## I4/mmm BaO₂(001) on a P-3m1 SrMg₂N₂(0001) substrate, lattice match 3
r²SCAN+rVV10 with HSE06 band edges results
Ev(BaO₂) - Ev(SrMg₂N₂): -1.68 eV
Ec(BaO₂) - Ec(SrMg₂N₂): -0.764 eV

## I4/mmm ZrH₂(101)/P6₃/mmc Ru(10-10)
r²SCAN+rVV10 results
W_sep: 3.83 J m⁻²
minimum distance across the interface d_min: 1.77 angstrom
work function difference (ZrH₂ minus Ru): -1.08 eV

## P63/mmc Tb(0001) on P63mc AlN(10-10), fit 3
r²SCAN+rVV10 results
remark: this method failed a lab check: work of separation
W_sep: 2.67 J m⁻²

## Ibam Ba₂ZnAs₂(010) on a P6₃/mmc InGaO₃(10-12) substrate
r²SCAN+rVV10 with HSE06 band edges results
Ev(Ba₂ZnAs₂) - Ev(InGaO₃): 3.40 eV
Ec(Ba₂ZnAs₂) - Ec(InGaO₃): 1.22 eV

## Rh(111) on an In₂O₃(0001) (corundum type) substrate
r²SCAN+rVV10 results
film–substrate separation: 2.25 angstrom

## P-3m1 CaZn₂As₂(10-11)/Pmn2₁ Cu₂CdGeS₄(010)
r²SCAN+rVV10 results
W_sep: 0.499 J m⁻²
minimum distance across the interface d_min: 2.37 angstrom
interface dipole: -0.512 eV

## Pm-3m HoMg(110)/F-43m AlSb(110)
r²SCAN+rVV10 results
remark: this method failed a lab check: work of separation
W_sep: 1.72 J m⁻²

## Fm-3m CaF₂(111)/C2/c YNbO₄(22-1)
r²SCAN+rVV10 results
W_sep: 1.29 J m⁻²
minimum distance across the interface d_min: 2.17 angstrom
interface dipole: 0.00964 eV

## F-43m GaSb(110)/Fm-3m MgO(100)
r²SCAN+rVV10 results
W_sep: 0.273 J m⁻²
minimum distance across the interface d_min: 3.26 angstrom
interface dipole: 0.104 eV

## monolayer ZrSe2 on Al(111)
r²SCAN+rVV10 results
unrelaxed separation energy per unit area: 0.609 J m⁻²
vertical separation dz at the interface: 2.78 angstrom
WF of the contact: 4.06 eV
vacuum level with the sheet relative to that without it: 0.984 eV

## Fm-3m Al(100) deposited on Pm-3m KNiF₃(100)
r²SCAN+rVV10 with HSE06 band edges results
remark: this method failed a lab check: a barrier's change between two metals on one substrate
electron Schottky barrier: 2.26 eV
hole Schottky barrier: 3.98 eV

## Ba2Ti6O11N2 in Cm
r²SCAN results
formation enthalpy: -3.1 eV/atom